{"formula": "fluorinated α-Al2O3(1-102), with 8.2 terminal F and 8.2 bridging F per nm²", "case": "surface F atom (bonded to 3 Al; 1.5 Å below the surface's top heavy atom; one of 10 alike)", "xc": "HSE06 ΔSCF on r2SCAN+rVV10 geometries", "remark": "its lab check passed, but had no case like this; the surface is metastable, as it has a lower form", "F 1s CEBE (vs. vacuum, calibrated to one measured line) [eV]": 696.43}
{"formula": "fluorinated m-HfO2(-111) slab with 18.3 F atoms per nm² of surface", "case": "surface F atom (bonded to Hf, and to Hf of the adsorbate; 0.3 Å below the adsorbate-free surface's top heavy atom) beside intact adsorbed Hf(NMe2)4, coverage 0.76 per nm²", "xc": "HSE06 ΔSCF on r2SCAN+rVV10 geometries", "remark": "its lab check passed, but had no case like this; the surface is metastable, as it has a lower form; a bond of the surface opens", "F 1s binding energy (referenced to the vacuum level of the adsorbate-free surface, calibrated to one measured line) [eV]": 692.43}
{"formula": "hydroxylated α-cristobalite SiO2(101) (single silanols, 4.9 OH/nm²)", "case": "F atom (in CF2; bonded to C; one of 2 alike) of reacted CF2 (turned into CHF2O (with OH from the slab, on Si)), coverage 0.61 per nm²", "xc": "HSE06 ΔSCF on r2SCAN+rVV10 geometries", "remark": "its lab check passed, but had no case like this; other products may be lower", "F 1s binding energy (referenced to the vacuum level of the adsorbate-free surface, calibrated to one measured line) [eV]": 692.46}